{"formula": "InGaNAs", "sg": "P3m1, no. 156", "case": "(0001) in-plane biaxial strain of +2.4%, no out-of-plane cell relaxation", "xc": "DFT (PBEsol)", "remark": "doubtful", "energy relative to the unstrained cell [meV/atom]": 8.580}
{"formula": "CuZnF4", "sg": "Cmmm, no. 65", "xc": "DFT-LDA", "density [g/cm³]": 5.222, "mean distance to the nearest neighbour [Å]": 1.956, "lattice constant a [Å]": 6.443, "lattice constant b [Å]": 6.458, "lattice constant c [Å]": 3.132, "mean distance from the Cu site to its 6 nearest neighbours [Å]": 1.986}
{"formula": "InGa6N2Sb5", "sg": "R3m", "xc": "SevenNet-l3i5 (machine-learned potential)", "remark": "without LO-TO splitting", "highest zone-center phonon frequency [cm⁻¹]": 615}
{"formula": "Y2O3 (yttrium oxide)", "sg": "P2_1/m, no. 11", "case": "-0.75% isotropic strain within the (010) plane", "xc": "DFT (PBEsol)", "mean electron effective mass [electron masses]": 0.97}
{"formula": "calcite-type zinc carbonate", "case": "uniaxial strain ∥ [0001]: -1.2%", "xc": "DFT (PBEsol)", "mean transverse strain [%]": 0.265}
{"formula": "Mn2AsPS6", "case": "sheet, +1.5% biaxial strain in its plane", "xc": "DFT-LDA", "electron affinity [eV]": 5.36}
{"formula": "Ni2CuSn", "sg": "F-43m, no. 216", "case": "at 4 GPa", "xc": "DFT (PBE)", "density of states within about 0.2 eV of the Fermi level [states/eV per atom]": 0.557, "mean Fermi velocity [10⁵ m/s]": 6.151}
{"formula": "ZnGeSe2", "case": "two-dimensional structure", "xc": "GLLB-SC", "theoretical band gap [eV]": 1.52}
{"formula": "RuPtGeSi", "sg": "P2_1, no. 4", "xc": "PET-OMat-S (machine-learned potential)", "bulk modulus [GPa]": 104}
{"formula": "BaCuGaP2", "sg": "I-4m2, no. 119", "case": "+2.25% shear, axes [100] and [001]", "xc": "DFT (PBE)", "energy relative to the unstrained cell [meV/atom]": 0.192, "shear stress [GPa]": 0.257}
{"formula": "AsI3", "sg": "R-3", "xc": "PET-OMat-S+D3(BJ) (machine-learned potential)", "formation energy [eV per atom]": -0.53, "experiment": "formation enthalpy = -58.2 kJ/mol, or -0.151 eV/atom (D0_5, trigonal, 298 K)"}
{"formula": "Ga4AsPSb2", "sg": "P-4m2, no. 115", "case": "+3.38% shear, axes [110] and [001]", "xc": "MACE-MPA-0+D3(BJ) (machine-learned potential)", "energy relative to the unstrained cell [meV/atom]": 4.018, "shear stress [GPa]": 1.526}